First-principles data

DFT-r2SCAN gives Cs2NaInBr2Cl4 (I4/mmm) (remark: doubtful: the cell and its end members may not have kept one structure) a mixing energy relative to Cs2NaInCl6 and Cs2NaInBr6 in the Fm-3m structure of 5.708 meV per atom.